DFT results

MoTiHfC3 (P-3m1) was studied in r2SCAN meta-GGA, where its net spin moment equals 0.00 Bohr magnetons per atom.

Within r2SCAN meta-GGA, a (221) slab of Ti3Ge (Cmcm) is found to have a surface energy σ of 1.74 J/m².

Within r2SCAN+rVV10, AgCd2InS4 (Cm) is found to have a net spin moment of 0.00 Bohr magnetons per atom.

CdSiO3 (P21/c) (temperature: 300) was studied in r2SCAN meta-GGA, where its four-phonon contribution to the total scattering rate of heat-carrying phonons at 300 K (BTE, r2SCAN) equals 13.0 % and its Λ at κ_cum/κL = 0.5 (r2SCAN phonon BTE, 300 K) equals 19.0 nm.

Within r2SCAN+U, Pt2NiZnO6 (Cmmm) is found to have a net spin moment of 0.00 Bohr magnetons per atom.

A (100) slab of Zn2S (Pa-3) was studied in r2SCAN meta-GGA (remark: perhaps lowered by a distortion), where its surface energy σ equals 0.17 J/m².

A (13-41) slab of Sn4TiZr3O12 (R3m) was studied in r2SCAN meta-GGA, where its surface energy σ equals 0.86 J/m².

SnLi6Ge (P4/mmm) was studied in r2SCAN meta-GGA, where its formation enthalpy equals -0.38 eV/atom.

GeSb4Te6I2 (C222_1) was studied in r2SCAN meta-GGA, where its theoretical Kane energy at the minimum direct band gap equals 0.03 eV.

In13Ni4Th3 (Pm-3n) was studied in r2SCAN meta-GGA, where its bulk modulus equals 88 GPa.

Within isotropic Eliashberg theory in PBEsol, Nb4TiO5 (P4/mmm) is found to have a superconducting Tc within the isotropic approximation to Eliashberg theory of 0.5 K.

A (0001) slab of TiHgS2 (P6_3/mmc) was studied in r2SCAN meta-GGA (remark: perhaps lowered by a distortion), where its surface energy σ equals 0.18 J/m².

Bi4Ag2O7 (Cc) was studied in optB86b-vdW, where its ρ_calc equals 8.89 g/cm^3.

Within DFT (PBEsol), Ta2CoNi4 (C2/m) is found to have a shear modulus of 97 GPa and an E of 257 GPa.

Within HSE06 hybrid DFT, AgAs2 (C2/m) is found to have a formation enthalpy of 0.12 eV/atom.

NF7C (Pc) was studied in HSE06+D3, where its atomic volume equals 15.9 Å³/atom.

Ti2NdKO6 (Fm-3m) was studied in HSE06 hybrid DFT (remark: 4f levels left out), where its theoretical energy band gap equals 3.20 eV.

A (113) slab of Al3SbTe3 (Amm2) was studied in r2SCAN+rVV10, where its surface energy σ equals 0.47 J/m².

ZnMgS2 (Pna2_1) was studied in HSE06 hybrid DFT, where its atomic volume equals 21.4 Å³/atom.

Within r2SCAN meta-GGA, La6Ni6P16S (Cm) is found to have an atomic volume of 18.3 Å³/atom.

Be2ScTaO6 (R-3) was studied in HSE06 hybrid DFT, where its theoretical energy band gap equals 5.50 eV.

Within r2SCAN meta-GGA, a (110) slab of spinel Cr2MnS4 is found to have a surface energy σ of 1.04 J/m².

Within a fit to the RPA's screening (on r2SCAN's bands), CdHgO2 (C2/m) is found to have a reciprocal screening length of 1.38 Å⁻¹.

Ti2AlIn3Se10 (P1) was studied in r2SCAN+rVV10, where its ρ_calc equals 5.30 g/cm^3 and its cohesive energy equals 3.91 eV/atom.